DFT results

Q: What does PBE give for a neutral Na-on-Ti antisite in O3-NaTiO2 in R-3m (28-atom cell)?
A: The average outward displacement of the defect's nearest neighbors is 0.165 Å and the largest host-atom relaxation distance is 0.189 Å.